Relaxed structures from a DFT study of the reaction Ru(CH2CHCHCH2)(PhEt)* → Ru(CH2CHCHCH2)* + PhEt* on Ru(10-15) precovered with 5.9 NH per nm²

They can include metastable forms and reference structures, such as a clean host or a free molecule. Learned potentials proposed many of the starting structures, and made any amorphous part.

A slab (H10N10Ru100), relaxed in rev-vdW-DF2 with the first 50 atoms held:
120
Lattice="14.2115 0 0 -6.4626 11.9131 0 0 0 25" pbc="T T F"
Ru 7.378 0.919 6
Ru 6.086 3.301 6
Ru 4.793 5.684 6
Ru 3.501 8.067 6
Ru 2.208 10.449 6
Ru 0.273 0.148 6.134
Ru -1.02 2.53 6.134
Ru -2.312 4.913 6.134
Ru -3.605 7.296 6.134
Ru -4.897 9.678 6.134
Ru 4.793 1.058 6.803
Ru 3.501 3.441 6.803
Ru 2.208 5.824 6.803
Ru 0.916 8.206 6.803
Ru -0.377 10.589 6.803
Ru 11.899 0.287 6.937
Ru 10.607 2.67 6.937
Ru 9.314 5.053 6.937
Ru 8.022 7.435 6.937
Ru 6.729 9.818 6.937
Ru 2.208 1.198 7.607
Ru 0.916 3.581 7.607
Ru -0.377 5.963 7.607
Ru -1.669 8.346 7.607
Ru -2.962 10.729 7.607
Ru 9.314 0.427 7.741
Ru 8.022 2.81 7.741
Ru 6.729 5.192 7.741
Ru 5.437 7.575 7.741
Ru 4.144 9.957 7.741
Ru -0.377 1.338 8.411
Ru -1.669 3.72 8.411
Ru -2.962 6.103 8.411
Ru -4.254 8.485 8.411
Ru -5.547 10.868 8.411
Ru 6.729 0.567 8.544
Ru 5.437 2.949 8.544
Ru 4.144 5.332 8.544
Ru 2.852 7.714 8.544
Ru 1.559 10.097 8.544
Ru 11.25 1.477 9.214
Ru 9.957 3.86 9.214
Ru 8.665 6.242 9.214
Ru 7.372 8.625 9.214
Ru 6.08 11.008 9.214
Ru 4.144 0.706 9.348
Ru 2.852 3.089 9.348
Ru 1.559 5.471 9.348
Ru 0.267 7.854 9.348
Ru -1.026 10.237 9.348
Ru 8.68 1.612 9.986
Ru 7.382 4.01 10.009
Ru 6.094 6.396 10.009
Ru 4.788 8.758 9.999
Ru 3.502 11.166 10.013
Ru 1.559 0.85 10.13
Ru 0.255 3.222 10.073
Ru -2.34 7.998 10.095
Ru -3.594 10.362 10.112
Ru -1.014 5.614 10.16
Ru 6.076 1.754 10.802
Ru 4.752 4.141 10.811
Ru 3.475 6.487 10.794
Ru 2.154 8.894 10.834
Ru 0.902 11.281 10.802
Ru 13.195 0.979 10.933
Ru 11.898 3.36 10.906
Ru 10.573 5.743 10.917
Ru 9.32 8.151 10.92
Ru 8.027 10.508 10.886
Ru 3.49 1.892 11.577
Ru 0.935 6.676 11.592
Ru 2.185 4.279 11.726
Ru -0.376 9.015 11.667
Ru 5.417 10.634 11.741
Ru -1.717 11.461 11.659
Ru 10.536 1.091 11.785
Ru 9.247 3.471 11.756
Ru 7.97 5.883 11.755
Ru 6.684 8.277 11.772
Ru 6.729 3.715 12.449
Ru -3.069 9.208 12.41
Ru -4.298 11.581 12.389
Ru 0.889 1.956 12.46
Ru -0.489 4.435 12.487
Ru 5.4 6.014 12.481
Ru -1.734 6.689 12.471
Ru 4.103 8.391 12.491
Ru 2.884 10.82 12.511
Ru 7.982 1.246 12.561
Ru 12.35 2.076 13.075
Ru 11.239 4.538 13.07
Ru 9.817 6.942 13.079
Ru 8.676 9.263 13.1
Ru 7.434 11.687 13.121
Ru 5.538 1.406 13.331
Ru 4.23 3.91 13.326
Ru 2.976 6.163 13.339
N -1.46 8.48 13.288
N 1.144 3.708 13.37
N 6.623 9.766 13.353
Ru 0.298 11.058 13.354
Ru 1.615 8.604 13.477
N 1.303 0.637 13.947
N -1.411 5.402 14.011
N 3.346 9.527 13.971
H -1.111 8.703 14.237
H 6.107 9.497 14.202
H 1.429 3.877 14.342
N 7.162 0.836 14.376
N 4.676 2.598 14.622
N 2.011 7.064 14.68
N 0.58 9.741 14.742
H 1.634 0.807 14.902
H 3.624 9.709 14.945
H -1.085 5.592 14.964
H 7.49 1.027 15.329
H 4.988 2.768 15.587
H 2.213 7.113 15.688
H 0.966 10.003 15.662
